Simulation summary

The (111) surface of L12 NbCo3 (Pm-3m) (10.3 Å film) was studied in PBEsol, where its nearest-neighbor distance averaged over all atoms equals 2.490 Å, its z_max − z_min of the slab's atomic positions equals 8.232 Å and its separation of the closest pair of atoms equals 2.467 Å. Within HSE06, an ordered NaMgSb0.5As0.5(110) slab (Pmma) (film 9.0 angstroms in thickness) is found to have a calculated band gap of 1.53 eV.